At the DFT-PBEsol level, rubidium copper trichloride (RbCuCl$_3$) (I4/mmm) (remark: without LO-TO splitting) shows a highest-frequency Γ mode without LO–TO splitting of 342 cm-1.

According to DFT-PBEsol, Ca$_2$Ir$_2$Ga (Immm) (remark: without LO-TO splitting) has a highest-frequency Γ mode without LO–TO splitting of 235 cm-1.

According to PET-OMat-S (machine-learned potential), SrSc$_4$Zn$_5$ (P4/mmm) (remark: without LO-TO splitting) has a highest-frequency Γ mode without LO–TO splitting of 207 cm-1.

According to DFT-PBEsol, MnFe$_2$Pt (I4/mmm) (remark: not the ground state; without LO-TO splitting) has a highest-frequency Γ mode without LO–TO splitting of 300 cm-1.

According to PET-OMat-S (machine-learned potential), RbZnP (P6$_3$/mmc) (remark: without LO-TO splitting) has a highest-frequency Γ mode without LO–TO splitting of 296 cm-1.

At the DFT-PBEsol level, SnHg$_3$Se$_4$ (Pmn2$_1$) (remark: without LO-TO splitting) shows a highest-frequency Γ mode without LO–TO splitting of 172 cm-1.

According to PET-MAD-S 1.6+D3(BJ) (machine-learned potential), In$_2$Po$_5$ (C2/m) (remark: without LO-TO splitting) has a highest-frequency Γ mode without LO–TO splitting of 170 cm-1.

At the PET-OMat-S (machine-learned potential) level, CrRh2Co (I4/mmm) (remark: without LO-TO splitting) shows a highest-frequency Γ mode without LO–TO splitting of 236 cm-1.

According to DFT-PBEsol, CrAsTe (Pca2$_1$) (remark: without LO-TO splitting) has a highest-frequency Γ mode without LO–TO splitting of 260 cm-1.

According to Stillinger-Weber (force field), CdHgZn$_3$Te$_5$ (Cm) (remark: without LO-TO splitting) has a highest-frequency Γ mode without LO–TO splitting of 270 cm-1.

At the DFT-r2SCAN level, Ti$_5$MoMn$_6$ (Immm) (remark: without LO-TO splitting) shows a highest-frequency Γ mode without LO–TO splitting of 334 cm-1.

According to DFT-PBEsol, La$_2$NiAu$_2$ (C2/m) (remark: without LO-TO splitting) has a highest-frequency Γ mode without LO–TO splitting of 179 cm-1.

At the SevenNet-0+D3(BJ) (machine-learned potential) level, Hg$_5$SeTe$_4$ (Cm) (remark: without LO-TO splitting) shows a highest-frequency Γ mode without LO–TO splitting of 155 cm-1.

According to PET-OMAD-S (machine-learned potential), SnGe$_4$C (I-4m2) (remark: without LO-TO splitting) has a highest-frequency Γ mode without LO–TO splitting of 489 cm-1.

According to DFT-PBEsol, VMo$_{11}$ (Immm) (remark: without LO-TO splitting) has a highest-frequency Γ mode without LO–TO splitting of 270 cm-1.

At the DFT-PBEsol level, Fe$_2$Co$_4$CGe$_2$ (I4/mmm) (remark: without LO-TO splitting) shows a highest-frequency Γ mode without LO–TO splitting of 759 cm-1.